Simulation summary

Compound, Symmetry, Method, Remark, Result, observed
MgMnRu4Ga2, "P4/mmm, #123", LDA, -, "average DOS within approximately ±0.2 eV of the Fermi level 0.866 states/eV per atom; degree of spin polarisation around EF 13.21 %; largest single-site spin moment (m_max) 2.298 Bohr magnetons; magneto-crystalline anisotropy energy per atom (positive values indicate an easy axis) 0.019 meV/atom; MCA energy density (+ easy axis, − easy plane) 0.236 MJ/m³; orbital moment of the most magnetic element 0.040 Bohr magnetons", -
Ta, Cccm, rMS-RPBEl, -, average DOS within approximately ±0.2 eV of the Fermi level 0.823 states/eV per atom, -
Ne, "P63/mmc, #194", HSE06+D3, -, me* 0.76 m₀, "Ne (solid, Fm-3m): electron mass = 0.5 m_e (from Wannier series of methyl iodide impurity, impurity absorption spectra)"
Rb2MnBr4, "I4/mmm, #139", TASK, not the ground state, magnetization M 0.71 μB/atom, -
NbGa, "Pnma, #62", PBEsol, -, formation energy from the elements -0.36 eV per atom, -
BaMnZnF6, P312, PBEsol, doubtful, harmonic average of the effective mass of holes over crystal directions 8.832 m₀, -
Ir7Ge2Si2, "P3m1, #156", PBEsol, -, formation energy from the elements -0.14 eV per atom, -
CeGd2In3, P4/mmm, HSE06, -, average DOS within approximately ±0.2 eV of the Fermi level 0.543 states/eV per atom; degree of spin polarisation around EF 33.39 %; largest single-site spin moment (m_max) 7.371 Bohr magnetons, -